{"formula": "Hf(0001)–single-layer phosphorene interface", "xc": "r2SCAN+rVV10 with HSE06 band edges", "remark": "the sheet didn't stay whole; this method failed a lab check: a barrier's change between two contacts, against spectra", "electron barrier [eV]": 0.800, "hole barrier [eV]": 0.717}
{"formula": "CsCl-type ThTe(110)/cubic antiperovskite Ca3PN(110) contact", "xc": "r2SCAN+rVV10 with HSE06 band edges", "remark": "this method failed a lab check: a barrier's change between two metals on one substrate", "electron barrier [eV]": 0.493, "hole barrier [eV]": 1.13}
{"formula": "hexagonal Co(10-10)/cubic CaS(100) contact", "xc": "r2SCAN+rVV10 with HSE06 band edges", "remark": "this method failed a lab check: a barrier's change between two metals on one substrate", "electron barrier [eV]": 0.853, "hole barrier [eV]": 2.54}
{"formula": "hexagonal WC(10-10)/cubic PbTiO3(100) contact, lattice match 2", "xc": "r2SCAN+rVV10 with HSE06 band edges", "remark": "this method failed a lab check: a barrier's change between two metals on one substrate", "electron barrier [eV]": 1.03, "hole barrier [eV]": 1.68}
{"formula": "I4/mmm In(101) on P63/mmc WS2(0001)", "xc": "r2SCAN+rVV10 with HSE06 band edges", "remark": "this method failed a lab check: a barrier's change between two metals on one substrate", "electron barrier [eV]": 0.408, "hole barrier [eV]": 1.10}
{"formula": "Re(0001) in contact with SnO2(110)", "xc": "r2SCAN+rVV10 with HSE06 band edges", "electron barrier [eV]": -0.143}
{"formula": "α-Al(111)/trigonal SrMg2Bi2(0001) contact", "xc": "r2SCAN+rVV10 with HSE06 band edges", "remark": "this method failed a lab check: a barrier's change between two metals on one substrate", "electron barrier [eV]": 0.513}
{"formula": "Gd3Si5 on Si(110), with segregated S", "xc": "r2SCAN with HSE06 band edges", "remark": "this method failed a lab check: a barrier's change on adding atoms; 4f levels left out", "electron barrier [eV]": 0.617, "hole barrier [eV]": 0.502}